Calculated properties

r²SCAN run on (100) twin domain boundary in β-Ga2O3 (remark: from thin grains and few k-points, so it can be tenths of an eV off) finished: E_HOMO − E_VBM,bulk = -0.02 eV, lowest unoccupied level minus the bulk CBM = 0.01 eV
r2SCAN+rVV10 run on (0001)-oriented wurtzite Al0.67Sc0.33N between short-circuited nitrogen-terminated VN(111) electrodes, 8 cation planes thick, ordered alloy with zigzag chains of the rarer cation, rock-salt VN strained to fit the film, abrupt single-domain model (remark: not checked against measurements) finished: minor principal strain imposed on the electrode to fit the film (positive in tension) = -2.7 %, algebraically larger principal strain of the electrode made commensurate with the film (compression negative) = -2.3 %
scalar-relativistic CCSD(T) run on isolated neutral He–Hf atom pair, lowest electronic state found, relative to the separate atoms (remark: not checked against measurements; lacks spin-orbit coupling, which matters here) finished: interaction energy at a separation of 3.25 Å = 0.058 eV
r2SCAN+rVV10 run on GaEt3 adsorbed on bare W(110), coverage 0.88 per nm², intact (remark: this method missed its lab check; at best metastable, as a reacted form is lower in r2SCAN+rVV10) finished: electronic adsorption energy ΔE_ads, exothermic negative = -2.52 eV
LAK on r2SCAN geometries run on reduced-density amorphous InGaZnO4 (ρ = 5.53 g cm⁻³), O atom (bonded to 3 In and 1 Zn at 1.98 to 2.27 Å), defect-free, quenched sample 5 (remark: such values missed their lab check; a learned potential made the glass; the sign means little, as η is near 1) finished: ¹⁷O C_Q = 1.85 MHz
optB88-vdW//rev-vdW-DF2 run on Rh(acac)3* on Rh(111) with 15.9 Si* per nm², 1.57 nm² cell, acac: acetylacetonate (remark: the same calculation in rev-vdW-DF2 missed its lab check on clean surfaces) finished: adsorbate binding energy (negative = attractive) = -0.85 eV
r²SCAN run on B at the Ir/TiN coincidence phase boundary with (111) planes facing each other and N-terminated TiN, substituting on the most open Ir site, one solute atom per 1.02 nm², matched at 16:13 surface cells, rotated by 13.9°, TiN strained by 0.8% and 0.8% (remark: not checked against measurements; an idealized interface, with no sites tried inside the TiN; the solute relaxes over 1 Å off that site) finished: segregation energy with respect to the interstitial solute in bulk Ir (negative if bound) = -0.62 eV
rev-vdW-DF2 run on bond-breaking step that turns adsorbed Ti(NH3)F4 into adsorbed Ti(NH3)F3 plus fluorine adatom on N/Ti-terminated TiN(100) finished: r(Ti···F) of the scissile bond in the transition structure = 3.51 angstrom, abs(ν_imag) at the TS, rigid slab = 100 cm^-1, net atomic Bader charges summed over the adsorbate in the transition state = -0.96 e, ZPE difference between transition state and initial state = -0.02 eV
HSE06 run on cuprite (Cu2O), fluorine dopant on an oxygen site finished: d_min(F–Cu), q = +1 = 1.95 angstrom, off-center displacement of F (charge state +1) = 0.04 angstrom, d_min(F–Cu), q = 0 = 2.07 angstrom, off-center displacement of F (charge state 0) = 1.54 angstrom, d_min(F–Cu), q = -1 = 2.17 angstrom, off-center displacement of F (charge state -1) = 1.71 angstrom
r2SCAN on HSE06 geometries run on monoclinic HfO2, interstitial oxygen complexed with hydrogen at an interstitial site, charge 0, spin 1/2, about C1 symmetry, nucleus: O with 1 H at 0.97 Å and 3 Hf at 2.26 to 2.38 Å, part of the defect, 2.02 Å from the atom with the most spin (remark: this charge is never the stable one; in a test radical the isotropic part was over 25% off the all-electron value) finished: ¹⁷O isotropic hyperfine coupling constant = -82.7 MHz, uniaxial hyperfine constant b of the oxygen-17 nucleus (A∥ = a + 2b) = -44.9 MHz
r²SCAN run on amorphous mixed oxide of indium, gallium and zinc in the atomic proportions 4:2:3, O atom (bonded to 1 In and 2 Ga; 3.49 Å from the defect) at an O vacancy holding two H (charge +2; as one H on metal and a hydroxyl; the missing O was bonded to 2 In and 2 Ga; nearest metals Ga at 1.8 Å, Ga at 2.2 Å, In at 2.4 Å, In at 2.5 Å and Zn at 3.5 Å) (remark: not checked against measurements; a learned potential made the glass; without the cell's charged background, about 0.2 eV higher per unit of positive charge; with the core hole its sign may differ) finished: O 1s XPS binding energy shift (initial-state approximation) referenced to the mean of all O sites in the defect-free film = 0.58 eV, defect-induced initial-state shift in the O 1s binding energy of the same atom = 0.09 eV
r²SCAN run on ScAl3 (#221), molybdenum dopant on an aluminum site finished: Ω_rel (supercell size: 216 sites) = 2.5 Å^3, shortest defect–Al distance = 2.80 angstrom, Bader charge on the Mo point-defect atom = -1.29 e
PBEsol ΔSCF on r2SCAN geometries run on low quartz (SiO2), silicon vacancy defect complexed with a zirconium dopant on a silicon site, charge 0, atom: O with 1 Si at 1.60 Å and 1 Zr at 2.07 Å, 1.7 Å from the defect (remark: such values missed their lab check) finished: O 1s binding energy shift with respect to the pristine bulk = -1.88 eV
HSE06 on r2SCAN geometries run on ZnTe (F-43m), slip by 1/2[1-10] on (111), in the shuffle set, under 2% compressive biaxial strain in the plane (remark: not checked against measurements) finished: unstable SFE with both in-plane and out-of-plane relaxation = 646 mJ/m²
HSE06 run on bixbyite In2O3 (Ia-3), vacancy of In, charge 0, spin 1/2, on the In site with 6 O at a mean 2.19 Å, about C2 symmetry, nucleus: In with 6 O at 2.07 to 2.28 Å, 4.43 Å from the atom with the most spin, mean of 2 alike finished: NQCC of ¹¹⁵In = 172 MHz, asymmetry of the EFG tensor = 0.69, Voronoi spin population of the atom = 0.000 electrons
r2SCAN + spin-orbit coupling run on ReAl6 (#63) (remark: not checked against measurements) finished: resistivity–mean free path product for transport along a, constant-λ approximation = 47.9 ×10⁻¹⁶ Ω m², resistivity–mean free path product for transport along b, constant-λ approximation = 27.0 ×10⁻¹⁶ Ω m², (ρ₀λ)_c, constant mean free path = 22.3 ×10⁻¹⁶ Ω m², ρλ averaged over directions at constant λ = 29.2 ×10⁻¹⁶ Ω m²
HSE06 on r2SCAN geometries run on amorphous mixed oxide of indium, gallium and zinc in the atomic proportions 4:1:1, O atom (bonded to 2 In and 1 Ga; 3.42 Å from the defect) at an O vacancy (charge 0; the missing O was bonded to 2 In and 2 Ga; nearest metals Ga at 1.5 Å, Ga at 1.7 Å, In at 2.3 Å, In at 2.4 Å and Ga at 3.4 Å) (remark: such values missed their lab check; a learned potential made the glass; the structure isn't a minimum in HSE06) finished: ¹⁷O C_Q = 4.05 MHz
ωB97M-V/C-PCM//B3LYP-D4 run on the aqueous cleavage of the Si-N bond of Si(OSiH3)2(NH2)-NHSiH3 (a cluster model of silicon oxynitride) by F⁻, 3 further explicit waters, etchant at 1 mol/L, associative path (remark: this method missed its lab check) finished: complexation free energy at 25 °C (reactant complex minus separated reactants) = 37.0 kJ mol⁻¹, Gibbs free energy of the first transition state (Si-F bond formation) relative to the separated reactants at 25 °C = 43.5 kJ mol⁻¹, free-energy difference at 25 °C (first intermediate, an adduct, minus separated reactants) = 23.0 kJ mol⁻¹, Gibbs free energy of the second transition state (H transfer) relative to the separated reactants at 25 °C = 50.3 kJ mol⁻¹, G(INT2, adduct) − G(separated reactants) at 25 °C = 42.6 kJ mol⁻¹, relative Gibbs energy of TS3 at 25 °C (Si-O bond formation and H transfer, separated reactants = 0) = 86.6 kJ mol⁻¹
r2SCAN+rVV10 on rev-vdW-DF2 geometries run on pristine Co(0001), ordered monolayer of the alcohol C8H18O (R-OH → RO* + ½ H2, R = octyl), 4.76 molecules per nm², 1 per cell (remark: not checked against measurements) finished: reaction energy per molecule relative to the uncoated surface and gas-phase molecules (negative = favorable) = -1.42 eV, substrate work function before coating = 5.11 eV
ωB97M-V//ωB97X-D3(BJ) run on gas-phase dissociative ionization e⁻ + NHMe → NMe⁺ (rearranged) + H + 2 e⁻, parent molecule: methylaminyl radical (remark: not checked against measurements) finished: Eth (thermochemical, 0 K) = 11.14 eV
PBE0-D3(BJ)//ωB97X-D3(BJ) run on the gas-phase dissociative electron attachment e⁻ + Zr(OEt)2 → Zr(OEt) + OEt⁻ (remark: not checked against measurements; a ground state's spin is unsure) finished: Eth (thermochemical, 0 K) = 3.40 eV
detailed balance with unit sticking on optB88-vdW//rev-vdW-DF2 run on HCN/ε-TaN(10-11) (N-terminated surface) (remark: the same calculation in rev-vdW-DF2 missed its lab check on binding energies) finished: log10 of the desorption rate constant in s⁻¹ at 200 °C = -16.8, log10 of the desorption rate constant in s⁻¹ at 300 °C = -10.9, log10 of the desorption rate constant in s⁻¹ at 400 °C = -6.7
transition-state theory on HSE06-D3(BJ)//r2SCAN+rVV10 run on amorphous TiO2 film surface with an areal OH density of 4.1/nm², reaction O-H* + Ru(EtCp)2 → O-Ru(EtCp)* + EtCpH (Ru(EtCp)2 = bis(ethylcyclopentadienyl)ruthenium) at a full inhibitor layer of 3-hexyne (bound by hexyne + H* → C6H11*; 2.7 per nm²), less one molecule per cell,, 1.46 nm² cell, gas at 10 Pa (remark: not checked against measurements; an unconfirmed saddle; one patch of a glass that a learned potential made; the separated products may be too high; with estimated vibrations) finished: log₁₀ of the net reaction rate per surface site (s⁻¹) at 150 °C, side reactions ignored = -18.4, log₁₀ of the net reaction rate per surface site (s⁻¹) at 250 °C, side reactions ignored = -15.2, log₁₀ of the net reaction rate per surface site (s⁻¹) at 350 °C, side reactions ignored = -13.0
r2SCAN-D4/SMD//B3LYP-D4 run on the aqueous oxidation of the Si-Ge bond of Si(OSiH3)(GeH3)2-GeH3 (a cluster model of SiGe under its native oxide) by HO2⁻, 3 further explicit waters, etchant at 1 mol/L, multistep oxidation (remark: this method missed its lab check) finished: complexation free energy at 25 °C (reactant complex minus separated reactants) = 25.3 kJ mol⁻¹, ΔG of the adduct intermediate with respect to the separate reactants at 25 °C = 0.9 kJ mol⁻¹, G(TS2) − G(separated reactants) at 25 °C (TS2: Ge–O formation, Si–Ge and O–O cleavage, H transfer) = -13.9 kJ mol⁻¹, G_rel of the product complex (25 °C, reference: infinitely separated reactants) = -440.4 kJ mol⁻¹
ωB97M-V/SMD//B3LYP-D4 with 12 explicit outer waters run on aqueous [Co(CH4N2S)(H2O)5]²⁺, octahedral, quartet, ligand bound by 1 S; ligand, in any protonation state: thiourea (remark: a structure keeps a stray imaginary mode) finished: net intrinsic atomic orbital charge of the outer-sphere water molecules = 0.51 e
RPBE ΔSCF on r2SCAN+rVV10 geometries run on pristine Mo(110), C atom (bonded to H, C and S, and to 2 Mo of the surface) of intact adsorbed thiophene, coverage 0.89 per nm² (remark: not checked against measurements; at best metastable, as a reacted form is lower) finished: core-level C 1s binding-energy shift (relative to C bonded to H, C and S in gaseous thiophene, after adding the adsorbate-free surface's work function) = -1.32 eV
r2SCAN-D4//ωB97X-D3(BJ) run on gas-phase dissociative ionization e⁻ + HfCl3(OEt) → HfCl2(OEt) + Cl⁺ + 2 e⁻ (remark: not checked against measurements) finished: Eth (thermochemical, 0 K) = 18.32 eV
RPBE//rev-vdW-DF2 run on CH3C(CH3)C(CH3)CH3(a) → CH3C(CH2)C(CH3)CH3(a) + H(a) on the Ru(10-15) facet finished: activation barrier relative to the adsorbed reactant = 0.18 eV, saddle-point energy with respect to the gaseous reactant = -0.18 eV
ωB97M-V/SMD//B3LYP-D4 with no outer waters and a literature proton hydration energy run on aqueous half-reaction [Ce(HO2)3(H2O)4]⁺ + e⁻ ⇌ [Ce(HO2)3(H2O)3] + H2O, ligand, in any protonation state: peroxide (remark: this method missed its lab check; the method's mean absolute error on like measurements is 0.49 V) finished: standard redox potential (vs. SHE) = 0.65 V
r2SCAN+rVV10 run on clean Si(001)-2×1, reaction SiHCl(g) → SiHCl* (addition to dangling bonds; the Si atom bridges the two sites) at the two atoms of one dimer (bare Si and bare Si), 2.36 nm² cell (remark: not checked against measurements) finished: reaction energy relative to the separated reactants = -3.24 eV
LAK + Boltzmann transport with a constant mean free path run on CaGaN (P4/nmm), r2SCAN structure (remark: the same calculation in r2SCAN missed its lab check; so anisotropic that a polycrystal's value can lie far from the mean) finished: apparent carrier concentration from the magnitude of the mean Hall coefficient at 295 K = 1.05 ×10²² cm⁻³, μH(295 K) per nm of mean free path = 2.40 cm2/V·s
dielectric-dependent range-separated hybrid r2SCAN run on Cl on S's site in free-standing monolayer MoS2 (2H) under 4% biaxial tension finished: thermodynamically stable charge state with the Fermi level at mid-gap = 1 e, q_max (stable charge states) = 1 e, most negative stable charge state = 0.00 e